| compound | system | theory | remark | quadrupole coupling C_Q of ⁶⁷Zn [MHz] | field-gradient asymmetry η |
|---|---|---|---|---|---|
| InGaZnO4 quenched into the amorphous state at 3 K ps⁻¹ | Zn atom (bonded to 5 O; 3.68 Å from the defect) at interstitial H (charge +1; as a hydroxyl; nearest metals In at 2.6 Å, Zn at 2.6 Å, In at 2.6 Å, Ga at 2.7 Å and Zn at 2.9 Å) | r2SCAN | such values missed their lab check; a learned potential made the glass; includes a lasting rearrangement of the glass | 13.9 | 0.61 |